Computed values

formula  space group  system  functional  remark  volume [Å³ per atom]
IrRu7  #123  -  SevenNet-0 (machine-learned potential)  doubtful: it relaxed to a cell whose proportions differ from the given one's by over 8%  13.9
In3Pt7  #12  uniaxial strain ε = -1.6% along [010]  DFT-r2SCAN  -  16.5
Sc6Zn6SnPb2  C2/m  -  DFT-PBEsol  -  19.1
Ga6Mg2N  #225  -  DFT-PBEsol  -  17.5
Hg3ZnTe4  #215  -  MACE-MPA-0 (machine-learned potential)  -  35.2
ZrCdO3  #167  -  DFT-HSE06  -  12.9
Sr2Sb2O7  Cmcm  -  DFT-r2SCAN  -  14.0
CdHgSeTe  #25  67% unlike-species pairs, Pmm2 ordering  SOGGA  -  31.1
AlGa6P6Sb  #160  -  PET-OMat-S (machine-learned potential)  -  22.0
Ir2Nb  #191  -  DFT-PBEsol  -  15.3
Co5PtMo2  #38  -  DFT-PBEsol  -  11.8
SrHOCl  #12  -  SevenNet-l3i5 (machine-learned potential)  -  19.6
SnGa2Sc2O8  #12  -  DFT-r2SCAN  -  11.7
ZnHg2Sb2  #156  -  PET-OMAD-S (machine-learned potential)  -  25.0
SbGa3P4  P3m1  -  mBEEF  -  22.9
NiPdPtSi3  #6  -  SevenNet-0 (machine-learned potential)  -  13.7